Calculated properties

Formula  Space group  System  Theory  Remark  Lattice thermal conductivity at 300 K (free paths limited by boundaries to 20 nm) [W/(m K)]  Lattice thermal conductivity at 300 K (free paths limited by boundaries to 100 nm) [W/(m K)]  Lattice thermal conductivity at 300 K (free paths limited by boundaries to 1000 nm) [W/(m K)]
diamond (carbon)  -  H interstitial defect (H_i), charge state q = 0, spin S = 1/2, defect density 1×10²⁰ cm⁻³  PBEsol (partly with r²SCAN force constants) + T-matrix and Boltzmann transport  the same calculation in r2SCAN missed its lab check; leaves out scattering by the defect's spin or reorientation; from a small supercell, whose images affect the defect strongly  69.8  221  596
diamond cubic Si  Fd-3m  Mg on Si's site, charge -2, no free-carrier scattering, 1e20 defects/cm³  PBEsol (partly with r²SCAN force constants) + T-matrix and Boltzmann transport  the same calculation in r2SCAN missed its lab check on dopants that give free carriers  11.2  20.7  34.3